{"formula": "gaseous CuF", "case": "name: copper monofluoride", "xc": "ωB97M-V//ωB97X-D3(BJ)", "Cu 3d character of the vertically ionized orbital [%]": 58, "F 2p character of the vertically ionized orbital [%]": 25, "Cu 4s character of the vertically ionized orbital [%]": 14, "RMS radius of the orbital vacated by vertical ionization [Å]": 1.1}